Benchmark for Sm(NO3)3·6H2O (P-1)

Density. Calculations give 2.52 g/cm³ with r²SCAN+rVV10. Measurements give 2.375 g/cm³ and 2.38 g/cm³.

Formation energy. Calculations give -1.099 eV/atom with r²SCAN+rVV10. Experiment gives -3065 kJ/mol for Sm(NO3)3(H2O)6, or -1.0247 eV/atom (formation enthalpy, hexahydrate).